Calculated properties

Calculations on an O atom (bonded to 1 Ga and 2 Zn; 3.13 Å from the defect) at interstitial H (charge -1; as a hydroxyl; nearest metals Zn at 2.4 Å, Ga at 2.4 Å, Ga at 2.4 Å, Zn at 2.5 Å and Ga at 2.6 Å) in amorphous Ga-Zn oxide (Ga:Zn = 2:1) with r²SCAN (remark: not checked against measurements; a learned potential made the glass; metals trap two of the electrons; includes a lasting rearrangement of the glass; without the cell's charged background, about 0.2 eV higher per unit of positive charge; with the core hole its sign may differ) yield an initial-state oxygen 1s core-electron binding energy minus its mean value in the film without defects of -0.31 eV and an initial-state ΔBE(O 1s) vs. the same atom without the defect of 0.28 eV.

Calculations on an O atom (bonded to 1 Ga and 3 Zn; 3.36 Å from the defect) at interstitial H (charge +1; as a hydroxyl; nearest metals Zn at 2.4 Å, Zn at 2.5 Å, Zn at 2.5 Å, Zn at 2.7 Å and In at 3.2 Å) in a-InGaZnO (In:Ga:Zn = 1:1:4) with r²SCAN (remark: not checked against measurements; a learned potential made the glass; without the cell's charged background, about 0.2 eV higher per unit of positive charge; with the core hole its sign may differ) yield an initial-state oxygen 1s core-electron binding energy minus its mean value in the film without defects of 0.22 eV and an initial-state ΔBE(O 1s) vs. the same atom without the defect of 0.53 eV.